DFT results

With r2SCAN meta-GGA, we obtain for B on Si's site next to a vacancy of C in 3C-SiC [F-43m] (3C polytype, charge +1, C3v symmetry) an average distance between the defect B atom and 3 neighboring C atoms of 1.639 Å and a total spin moment m_spin of 0 μB.